Computed values

- Os₂LaSi₂ (I4/mmm): TASK (remark: not checked against measurements) (ρ₀λ)_a, constant mean free path 22.0 ×10⁻¹⁶ Ω m², ρλ along the c axis at constant λ 10.4 ×10⁻¹⁶ Ω m², direction-averaged ρ₀λ product (constant mean free path approximation) 16.0 ×10⁻¹⁶ Ω m²
- BaNiO3-type ZrBaSe₃, r2SCAN-relaxed structure: DFT (PBEsol) (remark: without dispersion, so weakly bound layers or chains may lie too far apart; its Fermi surface is small, so slight doping could change this greatly; it has a gap, or nearly one, in some functional, so may be no metal) (ρ₀λ)_a, constant mean free path 306 ×10⁻¹⁶ Ω m², ρλ along the c axis at constant λ 227 ×10⁻¹⁶ Ω m², resistivity times electron mean free path (same λ for all states, from the directional mean of the conductivity) 274 ×10⁻¹⁶ Ω m²
- Ga₂InAu₂ (P6₃/mmc), r2SCAN-relaxed structure: r²SCAN+SOC (ρ₀λ)_a, constant mean free path 10.5 ×10⁻¹⁶ Ω m², ρλ along the c axis at constant λ 22.8 ×10⁻¹⁶ Ω m², resistivity times electron mean free path (same λ for all states, from the directional mean of the conductivity) 12.8 ×10⁻¹⁶ Ω m²
- half-Heusler PtMgSb: DFT (PBEsol) (remark: not checked against measurements) ρ₀λ product (constant mean free path approximation) 11.5 ×10⁻¹⁶ Ω m²
- Pd₃NaH₂ (Cmmm), r2SCAN-relaxed structure, c < a < b: HSE06 hybrid DFT (ρ₀λ)_a, constant mean free path 24.2 ×10⁻¹⁶ Ω m², ρ₀λ product along b (constant mean free path approximation) 22.0 ×10⁻¹⁶ Ω m², ρλ along the c axis at constant λ 10.6 ×10⁻¹⁶ Ω m², resistivity times electron mean free path (same λ for all states, from the directional mean of the conductivity) 16.6 ×10⁻¹⁶ Ω m²
- Sr3Rh8B6 (Fmmm), r2SCAN structure, axes a < b < c: r2SCAN meta-GGA (ρ₀λ)_a, constant mean free path 20.9 ×10⁻¹⁶ Ω m², ρ₀λ product along b (constant mean free path approximation) 23.9 ×10⁻¹⁶ Ω m², ρλ along the c axis at constant λ 21.4 ×10⁻¹⁶ Ω m², resistivity times electron mean free path (same λ for all states, from the directional mean of the conductivity) 22.0 ×10⁻¹⁶ Ω m²
- Mg (I4/mmm), r2SCAN-relaxed structure: LAK (remark: in the main functional it relaxed into a higher symmetry; the lattice has imaginary phonons at 295 K in one or more functionals) (ρ₀λ)_a, constant mean free path 8.25 ×10⁻¹⁶ Ω m², ρλ along the c axis at constant λ 8.26 ×10⁻¹⁶ Ω m², resistivity times electron mean free path (same λ for all states, from the directional mean of the conductivity) 8.25 ×10⁻¹⁶ Ω m²
- AgMgY (P6̄2m), r2SCAN-relaxed structure: HSE06 hybrid DFT (ρ₀λ)_a, constant mean free path 20.7 ×10⁻¹⁶ Ω m², ρλ along the c axis at constant λ 8.75 ×10⁻¹⁶ Ω m², resistivity times electron mean free path (same λ for all states, from the directional mean of the conductivity) 14.2 ×10⁻¹⁶ Ω m²
- B2 TiRh (Pm-3m): HSE06 hybrid DFT (remark: not checked against measurements; the lattice has imaginary phonons at 295 K in one or more functionals; this method has a lower state, which isn't used) ρ₀λ product (constant mean free path approximation) 5.61 ×10⁻¹⁶ Ω m²
- RuHfSb (F4̄3m), r2SCAN-relaxed structure: r2SCAN meta-GGA ρ₀λ product (constant mean free path approximation) 10.5 ×10⁻¹⁶ Ω m²
- LaRuSi3 (I4mm), r2SCAN structure: LAK (ρ₀λ)_a, constant mean free path 20.6 ×10⁻¹⁶ Ω m², ρλ along the c axis at constant λ 12.5 ×10⁻¹⁶ Ω m², resistivity times electron mean free path (same λ for all states, from the directional mean of the conductivity) 17.0 ×10⁻¹⁶ Ω m²
- Ir₃Hf₅ (P6₃/mcm), r2SCAN-relaxed structure: HSE06 hybrid DFT (ρ₀λ)_a, constant mean free path 34.0 ×10⁻¹⁶ Ω m², ρλ along the c axis at constant λ 13.7 ×10⁻¹⁶ Ω m², resistivity times electron mean free path (same λ for all states, from the directional mean of the conductivity) 22.8 ×10⁻¹⁶ Ω m²